First-principles data

SnGe2C (R3m), -2% biaxial strain parallel to (0001); v2-sregTM; DOS within ~0.2 eV of EF 0.078 states/eV per atom
NaLi2Ac3Sb3H3 (R3); MACE-MPA-0 (machine-learned potential); B0 63 GPa
Hg3ZnTe4 (Amm2), pressure: 1 GPa; Stillinger-Weber (force field) (remark: without LO-TO splitting); highest phonon wavenumber at q = 0 (without LO–TO splitting) 259 cm⁻¹
Mg2VO3 (Immm); DFT-r2SCAN; conduction-band effective mass 0.39 mₑ
Rb2AgBi (Cmcm); DFT (LDA); B0 21 GPa
Bi4TeSO12 (C222); DFT-PBEsol; static dielectric constant ε0 42.6
CV2 (P-3m1), uniaxially strained by -2.4% along [11-20]; HISS; DOS within ~0.2 eV of EF 0.185 states/eV per atom; energy relative to the unstrained structure 1.454 meV per atom; uniaxial stress (+ tensile, − compressive) -8.147 GPa
Cs2LiWF6 (Fm-3m); DFT-PBEsol; volume 15.7 Å³/atom
PdAuIn2 (P-3m1), -1.5% biaxial strain parallel to (0001); DFT-PBEsol (remark: without LO-TO splitting); highest phonon wavenumber at q = 0 (without LO–TO splitting) 190 cm⁻¹
CaMgSeS (Amm2), uniaxially strained by -1.2% along [010]; DFT-HSE06; computed energy band gap 3.61 eV
LuSH (P6_3/mmc); PET-OMat-S (machine-learned potential) (remark: without LO-TO splitting); highest phonon wavenumber at q = 0 (without LO–TO splitting) 1240 cm⁻¹
CoSnSb (F-43m); BLYP; volume 21.6 Å³/atom